First-principles data

According to LDA, As in Si(001) at +4% strain under Br at Δμ = −0.46 eV has a surface energy of 0.687 J/m², a clearing potential of -1.13 eV, a mean surface stress of 0.319 N/m and a distance to a phase boundary of 0.65 eV.